compound & system & functional & remark & E_B(C 1s) (E_F = 0, calibrated to one experimental line) [eV] \\
\hline
clean TiN(100) surface & C atom (bonded to O and W, and to Ti of the surface) of intact adsorbed W(CO)6, adsorbed at an areal density of 0.86/nm² & r²SCAN ΔSCF on r²SCAN+rVV10 geometries & its lab check passed, but had no case like this & 284.56 \\